Calculated properties

Compound	Space group	Functional	Remark	Energy of formation [eV/atom]
trigonal RhCo$_2$Ni	P3m1	DFT (PBEsol)	doubtful: it includes the strain energy of another functional's geometry	0.07
orthorhombic Al$_3$P$_2$As	Imm2	r2SCAN meta-GGA	-	-0.71